Computed values

At the HISS level, a Si dangling bond (backed by three O) with added O near the interface of SiO2 on Si0.75Ge0.25(110) strained to Si (in the amorphous SiO2, 4.3 Å away from interface 2) (remark: one site in one model; the site was built around H, so may be tight; a lower structure may be missing; not checked against measurements) shows an energy released on binding a free O atom, with the defect in charge state 0 both before and after of 5.04 eV, an energy released on binding a free O atom, with the defect in charge state -1 both before and after of 7.15 eV, an O BE w.r.t. isolated atom (Fermi level at Si0.75Ge0.25 VB maximum, positive = bound) of 4.27 eV, an energy released on binding a free O atom with the Fermi level in the middle of the Si0.75Ge0.25 band gap of 5.42 eV and an E_bind(O) (isolated-atom reference, exothermic positive, E_F = E_CBM of Si0.75Ge0.25) of 6.21 eV.